First-principles data

beta-PbO2 (P42/mnm), (110) surface by r2SCAN -> surface energy σ 0.81 J/m2
SrGe4O9 (P321, No. 150), temperature: 300, mass of: Sr, mass: 137.3 by Boltzmann equation in the hybrid HSE06, with Sr's mass set to 137.3 -> average phonon linewidth-to-frequency ratio at 300 K from the HSE06 Boltzmann transport equation with the mass of one element altered 2.17 %, coherence fraction κC/κL at 300 K (HSE06 phonon BTE, one element's mass changed) 30.04 %, four-phonon scattering fraction for heat-carrying phonons at 300 K (BTE, HSE06, one element's mass changed) 10.4 %, κL-weighted median phonon MFP at 300 K (HSE06 BTE, one element's atomic mass modified) 3.4 nm